1. CaScPt<sub>2</sub>Al intermetallic (space group I-4m2, tetragonal), (100)-oriented surface, film 12.5 angstroms in thickness: DFT-HSE06 average DOS within approximately ±0.2 eV of the Fermi level 0.443 states/eV per atom
2. barium copper oxide Ba<sub>2</sub>CuO<sub>3</sub> (space group Immm, orthorhombic): DFT-HSE06 average DOS within approximately ±0.2 eV of the Fermi level 0.087 states/eV per atom
3. YPt2Cu (space group I4/mmm), (100) surface, 6.1 Å film: DFT-r2SCAN (remark: doubtful) average DOS within approximately ±0.2 eV of the Fermi level 0.449 states/eV per atom
4. rhodium indium selenide Rh<sub>4</sub>InSe<sub>8</sub> (space group F-43m, cubic), (001)-oriented surface, film 5.3 angstroms in thickness: BEEF-vdW average DOS within approximately ±0.2 eV of the Fermi level 0.671 states/eV per atom
5. Ti2CoIn (space group C2/m): r²SCAN+rVV10 average DOS within approximately ±0.2 eV of the Fermi level 0.816 states/eV per atom
6. MgTi<sub>2</sub>Ir<sub>2</sub> intermetallic, thin film exposing the (101) face, around 11 Å in thickness, indices relative to the ordered structure's axes, outermost Ir exchanged for Rh: optPBE-vdW average DOS within approximately ±0.2 eV of the Fermi level 0.775 states/eV per atom
7. Sn<sub>3</sub>Ge<sub>4</sub>C (space group P3m1, trigonal), (11-20)-oriented surface, film 6.1 angstroms in thickness: HISS (remark: doubtful) average DOS within approximately ±0.2 eV of the Fermi level 0.175 states/eV per atom
8. VNiGe (space group P21/m), (100) surface, 10.9 Å film: DFT-HSE06 average DOS within approximately ±0.2 eV of the Fermi level 0.452 states/eV per atom
9. Y<sub>5</sub>Ag intermetallic (space group P4/mmm, tetragonal), (110)-oriented surface, film 10.0 angstroms in thickness: DFT-r2SCAN average DOS within approximately ±0.2 eV of the Fermi level 1.697 states/eV per atom
10. titanium telluride Ti<sub>3</sub>Te (space group Pm-3m, cubic), (111)-oriented surface, film 7.1 angstroms in thickness: DFT (LDA) average DOS within approximately ±0.2 eV of the Fermi level 1.506 states/eV per atom
11. CuAl4 (space group R-3m), (10-11) surface, 9.7 Å film: OFR2 average DOS within approximately ±0.2 eV of the Fermi level 0.361 states/eV per atom
12. Pt3Al (space group Pm-3m): DFT-HSE06 average DOS within approximately ±0.2 eV of the Fermi level 0.554 states/eV per atom, average band velocity magnitude at E<sub>F</sub> 4.642 10⁵ m/s
13. Heusler AlCu<sub>2</sub>Ti, (110)-oriented surface, film 8.4 angstroms in thickness: WC average DOS within approximately ±0.2 eV of the Fermi level 0.638 states/eV per atom
14. Sc<sub>3</sub>Ru<sub>2</sub>IrAl<sub>3</sub> intermetallic (space group P-62m, hexagonal), (10-10)-oriented surface, film 5.9 angstroms in thickness: DFT-PBEsol average DOS within approximately ±0.2 eV of the Fermi level 0.531 states/eV per atom
15. strontium iron oxide Sr<sub>2</sub>FeO<sub>3</sub> (space group Immm, orthorhombic), (001)-oriented surface, film 12.4 angstroms in thickness: DFT-r2SCAN average DOS within approximately ±0.2 eV of the Fermi level 0.117 states/eV per atom, spin polarization around the Fermi energy 20.96 %, maximum atom-resolved spin moment 3.455 μB
16. W<sub>3</sub>Cr intermetallic (space group Fm-3m, cubic), (110)-oriented surface, film 4.4 angstroms in thickness: vdW-DF-cx (remark: doubtful) average DOS within approximately ±0.2 eV of the Fermi level 0.954 states/eV per atom
17. tantalum niobium silicide TaNb<sub>2</sub>Si<sub>2</sub> (space group P4/mbm, tetragonal): rev-vdW-DF2 average DOS within approximately ±0.2 eV of the Fermi level 0.607 states/eV per atom
18. hexagonal Laves phase ReBe<sub>2</sub>, (10-10)-oriented surface, film 11.3 angstroms in thickness: DFT-r2SCAN average DOS within approximately ±0.2 eV of the Fermi level 0.427 states/eV per atom
19. titanium niobium germanide TiNb<sub>2</sub>Ge<sub>6</sub> (space group C222, orthorhombic): HISS average DOS within approximately ±0.2 eV of the Fermi level 0.217 states/eV per atom
20. TaW<sub>2</sub>Mo<sub>8</sub> intermetallic (space group C2/m, monoclinic), (110)-oriented surface, film 12.4 angstroms in thickness: DFT-PBEsol average DOS within approximately ±0.2 eV of the Fermi level 0.742 states/eV per atom
21. titanium boride TiB (space group Cmcm, orthorhombic), (100)-oriented surface, film 6.5 angstroms in thickness: HSEsol average DOS within approximately ±0.2 eV of the Fermi level 0.447 states/eV per atom
22. SrMgPd<sub>2</sub>Ga intermetallic (space group I-4m2, tetragonal): DFT-r2SCAN average DOS within approximately ±0.2 eV of the Fermi level 0.441 states/eV per atom
23. hafnium titanium nitride Hf<sub>4</sub>TiN<sub>5</sub> (space group I4/m, tetragonal), (001)-oriented surface, film 6.7 angstroms in thickness: DFT-PBEsol average DOS within approximately ±0.2 eV of the Fermi level 0.333 states/eV per atom
24. Pd<sub>2</sub>Au<sub>2</sub>Ag<sub>3</sub> intermetallic (space group C2/m, monoclinic): HISS average DOS within approximately ±0.2 eV of the Fermi level 0.222 states/eV per atom